DFT results

| Compound | Space group | Theory | Energy of mixing from BeZn3SeTe3 and BeZn3SeS3 in the Pmm2 structure [meV/atom] |
|---|---|---|---|
| orthorhombic BeS$_2$SeTeZn$_3$ | Pmm2 | vdW-DF3-opt2 | 34.11 |